Calculated properties

According to PBEsol, monoclinic Co3 Fe1 Pt3 (space group Cm) has a volume per atom of 12.7 Å³/atom.